crystal; symmetry; system; method; result
Cd4SSeTe2; P-42m; +4.5% shear strain between [001] and [100]; Stillinger-Weber (force field); "energy relative to the unstrained cell 5.770 meV/atom; shear stress 1.371 GPa"
Sr2SnI6; C2/m; +3% biaxial strain in the (001) plane; DFT (LDA); "energy relative to the unstrained cell 6.381 meV/atom; mean in-plane stress, positive in tension 0.752 GPa"
CSi; P42/mnm, tetragonal; under biaxial strain of +1.6% in the (001) plane; SCAN; "energy relative to the unstrained cell 8.017 meV/atom; mean in-plane stress, positive in tension 7.635 GPa"
Y2In2Se5S; Cm; -4.5% uniaxial strain along [001]; PET-OMat-S+D3(BJ) (machine-learned potential); "energy relative to the unstrained cell 8.479 meV/atom; uniaxial stress, positive in tension -1.985 GPa"